Ba2Ti3MnAs4O2 (#69) was studied in DFT-PBEsol, where its formation energy equals -1.49 eV atom⁻¹.
Within HSE03, corundum-type V2O3 is found to have a magnetic moment per atom of 0.80 μ_B/atom.
Sr3Sc4O9 (R-3m) was studied in DFT-r2SCAN, where its electron effective mass m* equals 0.66 m₀.
Ba2AlTaO6 (#123) was studied in DFT-HSE06, where its theoretical energy band gap equals 2.21 eV.